the pre-reaction complex of the gas-phase oxidative addition Co(CO)3 + CH3OH → CoH(CH3O)(CO)3 (spin-1/2 state) was studied in PBE0-D3(BJ)//ωB97X-D3(BJ) (remark: not checked against measurements), where its enthalpy at 298 K relative to the separated reactants equals -36.1 kJ/mol.